Within r2SCAN+U, infinite-layer CaCuO2 is found to have a modulus of rigidity (G) of 74 GPa and an elastic modulus (E) of 189 GPa.
Within r2SCAN+rVV10, ordered CdTe0.5S0.5 [P3m1] is found to have a modulus of rigidity (G) of 14 GPa and an elastic modulus (E) of 38 GPa.
Cu2SiO3 [P4_1] was studied in HSE, where its calculated E_gap equals 3.44 eV.
The (116) facet of B4As3P [I-42m] was studied in r²SCAN (remark: may be polar), where its surface energy γ equals 1.72 J/m^2.
CoSc9Ga2Ta3Nb9O48 [P1] was studied in r²SCAN, where its ΔEf equals -3.15 eV atom⁻¹.
The (0001) surface of Sc2N [R-3m] was studied in r²SCAN, where its surface energy γ equals 1.48 J/m^2.
gamma-indium(III) selenide was studied in r2SCAN+rVV10, where its magnetic moment per atom equals 0.00 μ_B/atom.
Within GGA-PBEsol, TiTa6CrP8 [Cmm2] is found to have a B0 of 207 GPa.
Within r²SCAN, Ba13Au14Sb14 [P-3] is found to have a mass density of 7.92 g/cm3, a signed distance to the hull of all other phases (positive above) of 16 meV per atom, an E_coh per atom of 3.70 eV atom⁻¹ and a DOS at the Fermi level of 0.16 per eV per atom.
Within r²SCAN, Cu3VO4 [C2/c] is found to have a mass density of 5.55 g/cm3, a signed distance to the hull of all other phases (positive above) of 29 meV per atom and an E_coh per atom of 4.83 eV atom⁻¹.
Within r²SCAN, Sr3TiO5 [P4/ncc] is found to have a calculated minimum direct energy gap of 3.86 eV.
NaGdZn6Ni12O32 [Cm] was studied in r2SCAN+U, where its mass density equals 5.72 g/cm3 and its signed distance to the hull of all other phases (positive above) equals 100 meV per atom.